## Ti4AlInN2 (P-6m2), 1 + 1 superlattice
PET-MAD-S 1.6 (machine-learned potential) results
compression modulus: 138 GPa

## GeSi2 (I4_1/amd, #141)
PBEsol results
a-axis lattice constant: 3.897 Å
c-axis lattice parameter: 16.46 Å
crystallographic density Dx: 3.422 g/cc
mean nearest-neighbour (NN) spacing: 2.371 Å
average distance from Ge to its 4 nearest neighbors: 2.395 Å

## GaBP2 (P3m1, #156)
PBEsol results
remark: doubtful: the gap is so narrow that the bands may be inverted
effective mass of electrons: 0.32 mₑ

## vanadium dioxide(R)
LDA results
magnetic moment: 0.32 Bohr magnetons per atom

## ZrS2 (zirconium disulfide), 2D sheet, 180°-twisted bilayer, S-on-S stacking
LDA results
calculated bandgap: 0.78 eV

## VSnSe4 (P2/m, #10)
PBE+D3(BJ) results
average distance from Se to its 3 nearest neighbors: 2.621 Å

## CaBi2 (Cmcm)
r2SCAN results
DOS within ~0.4 eV of EF: 0.324 states/eV per atom

## Y2TaNbO8 (P2), 1 + 1 superlattice
PBEsol results
direction-averaged hole mass mh (harmonic mean): 1.764 mₑ